DFT results

[DFT-PBE] TaNbAsP (Pc): heat of formation = -0.79 eV atom⁻¹
[r²SCAN+D3(BJ)] TiSnSSe₃ (Pm): heat of formation = -0.85 eV atom⁻¹
[DFT (LDA)] tetrataenite (NiFe): heat of formation = -0.05 eV atom⁻¹
[PET-MAD-S 1.6+D3(BJ) (machine-learned potential)] InAl4GaN6 (P1): heat of formation = -1.25 eV atom⁻¹
[SevenNet-0 (machine-learned potential)] CoNiSi₄ (R3̄m): heat of formation = -0.44 eV atom⁻¹
[MACE-MPA-0 (machine-learned potential)] KRb3SeS4 (R3m): heat of formation = -0.67 eV atom⁻¹
[PBE+D3(BJ)] Hf₂ZrS₆ (C2/m): heat of formation = -1.70 eV atom⁻¹
[DFT-PBE] Na₃W₅ (R32): heat of formation = 1.40 eV atom⁻¹